Calculated properties

DD-PBE0 on HSE06 geometries run on hexagonal lanthana (P-3m1, trigonal), germanium–nitrogen complex (Ge_La–N_O), charge +3, spin 1/2, on the O site with 4 La at a mean 2.39 Å, about C1 symmetry, nucleus: La with 7 O at 2.39 to 2.75 Å, 5.37 Å from the atom with the most spin (remark: the isotropic part lacks core polarization) finished: isotropic ¹³⁹La hyperfine coupling a = 6.09 MHz, axial ¹³⁹La hyperfine coupling b (A∥ = a + 2b) = 1.64 MHz